First-principles data

amorphous indium-gallium oxide (2:1 In:Ga), 108 O atoms, defect-free, quenched sample 3 by DFT-r2SCAN (remark: not checked against measurements; a learned potential made the glass) -> σ of the initial-state O 1s CLS over atoms 0.39 eV, minimum initial-state O 1s binding energy shift relative to the mean -0.78 eV, largest upward shift of the O 1s core-level binding energy from its site-averaged value (initial-state model) 1.18 eV
amorphous gallium-zinc oxide (1:2 Ga:Zn), 84 O atoms, defect-free, quenched sample 3 by DFT-r2SCAN (remark: not checked against measurements; a learned potential made the glass) -> σ of the initial-state O 1s CLS over atoms 0.42 eV, minimum initial-state O 1s binding energy shift relative to the mean -0.94 eV, largest upward shift of the O 1s core-level binding energy from its site-averaged value (initial-state model) 0.91 eV
amorphous indium-gallium oxide (1:2 In:Ga), 108 O atoms, defect-free, quenched sample 4 by DFT-r2SCAN (remark: not checked against measurements; a learned potential made the glass) -> σ of the initial-state O 1s CLS over atoms 0.37 eV, minimum initial-state O 1s binding energy shift relative to the mean -0.96 eV, largest upward shift of the O 1s core-level binding energy from its site-averaged value (initial-state model) 0.87 eV